Computed values

Task: estimate the DFT-PBEsol result for the Pd-Ni-Sn compound Pd2NiSn (P4/nmm).
Answer: formation energy per atom -0.39 eV atom⁻¹

Task: estimate the r²SCAN+rVV10 result for ruthenium iron phosphide (RuFeP4) (P2/m).
Answer: formation energy per atom -0.56 eV atom⁻¹

Q: What does DFT-HSE06 give for Y2La4Ge3Se3 (C2/m)?
A: The formation energy per atom is -1.61 eV atom⁻¹.

Task: estimate the r²SCAN+rVV10 result for the Ba-Au-Cu compound BaAuCu2 (R-3m).
Answer: formation energy per atom -0.23 eV atom⁻¹

Task: estimate the DFT-PBEsol result for In8As7Sb (R3).
Answer: formation energy per atom -0.10 eV atom⁻¹

Task: estimate the SCAN result for NiPtGeSi (Pm) (remark: doubtful: it includes the strain energy of another functional's geometry).
Answer: formation energy per atom -0.57 eV atom⁻¹

Task: estimate the DFT (LDA) result for dicalcium stannate (Ca2SnO4) (Fddd) (remark: doubtful: it includes the strain energy of another functional's geometry).
Answer: formation energy per atom -2.70 eV atom⁻¹

Q: What does rev-vdW-DF2 give for PbH3F (Pnma)?
A: The formation energy per atom is -0.23 eV atom⁻¹.

Task: estimate the DFT-r2SCAN result for potassium cobalt telluride (K2CoTe2) (Ibam) (spins ferromagnetic) (remark: doubtful: it includes the strain energy of another functional's geometry).
Answer: formation energy per atom -0.77 eV atom⁻¹

Task: estimate the DFT (LDA) result for vanadium silver selenide (V6AgSe8) (R-3).
Answer: formation energy per atom -0.65 eV atom⁻¹

Q: What does DFT (LDA) give for cesium thallium tin fluoride (CsTlSnF6) (P312) (remark: doubtful: it includes the strain energy of another functional's geometry)?
A: The formation energy per atom is -2.61 eV atom⁻¹.

Task: estimate the DFT-r2SCAN result for barium tungsten copper oxide (Ba2WCuO6) (I4/mmm).
Answer: formation energy per atom -2.53 eV atom⁻¹

Task: estimate the r²SCAN+rVV10 result for the Li-Pt-Ni-Pd compound LiPt4Ni2Pd2 (Imm2) (remark: doubtful: it includes the strain energy of another functional's geometry).
Answer: formation energy per atom -0.13 eV atom⁻¹

Task: estimate the DFT-HSE06 result for titanium molybdenum rhenium telluride (TiMoReTe6) (P3m1) (remark: doubtful: it includes the strain energy of another functional's geometry).
Answer: formation energy per atom -0.30 eV atom⁻¹

Task: estimate the PET-OMat-S (machine-learned potential) result for lead hafnium nitride (PbHfN2) (P4/nmm).
Answer: formation energy per atom -0.79 eV atom⁻¹

Task: estimate the WC result for PbCa3O4 (Pm-3m).
Answer: formation energy per atom -2.48 eV atom⁻¹

Task: estimate the DFT-PBEsol result for Hf3Zr2CrN6 (P2/m).
Answer: formation energy per atom -1.69 eV atom⁻¹

Task: estimate the DFT-HSE06 result for Cu2BeGeTe4 (I-4).
Answer: formation energy per atom -0.28 eV atom⁻¹

Q: What does PET-MAD-S 1.6 (machine-learned potential) give for barium silver bromide (BaAgBr6) (R-3m)?
A: The formation energy per atom is -1.10 eV atom⁻¹.

Q: What does DFT-HSE06 give for tantalum vanadium titanium selenide (TaVTi2Se8) (P-1) (remark: doubtful: it includes the strain energy of another functional's geometry)?
A: The formation energy per atom is -1.12 eV atom⁻¹.

Q: What does DFT-r2SCAN give for MoGa (Pnma)?
A: The formation energy per atom is 0.13 eV atom⁻¹.

Q: What does DFT-r2SCAN give for vanadium chromium phosphide (VCrP8) (C2) (remark: doubtful: a missing or small moment may come from starting with too little spin, or none)?
A: The formation energy per atom is -0.35 eV atom⁻¹.

Q: What does DFT-HSE06 give for Zr2Ti2Fe2As3 (Imm2) (remark: doubtful: it includes the strain energy of another functional's geometry)?
A: The formation energy per atom is -0.84 eV atom⁻¹.

Q: What does DFT-HSE06 give for the Mn-Bi compound Mn4Bi3 (C2/m) (remark: doubtful: it includes the strain energy of another functional's geometry)?
A: The formation energy per atom is 0.21 eV atom⁻¹.

Task: estimate the DFT-r2SCAN result for the Y-Pt-Ag compound YPt4Ag (F-43m).
Answer: formation energy per atom -0.80 eV atom⁻¹

Task: estimate the DFT-PBEsol result for Rh2Al2Sn (P-3m1).
Answer: formation energy per atom -0.65 eV atom⁻¹

Q: What does rev-vdW-DF2 give for MgSn3O4 (I4mm)?
A: The formation energy per atom is -1.72 eV atom⁻¹.

Q: What does DFT-PBEsol give for yttrium tantalum sulfide (Y3TaS7) (Cmcm)?
A: The formation energy per atom is -1.66 eV atom⁻¹.

Q: What does rev-vdW-DF2 give for manganese diselenide (MnSe2) (R-3m)?
A: The formation energy per atom is -0.45 eV atom⁻¹.
In the lab, MnSe2 (Pa-3) shows a formation enthalpy of -180.5 kJ/mol (single crystal, 298.15 K, recalculated from 630-760 K with estimated heat capacity, emf).

Q: What does rVV10 give for NbHf2S5Te (P3m1)?
A: The formation energy per atom is -1.31 eV atom⁻¹.

Task: estimate the RPA@r²SCAN result for the Ta-Ti-Rh compound TaTiRh2 (P4/mmm).
Answer: formation energy per atom -0.52 eV atom⁻¹

Q: What does DFT-PBEsol give for the In-Cu compound In2Cu3 (R-3m)?
A: The formation energy per atom is 0.25 eV atom⁻¹.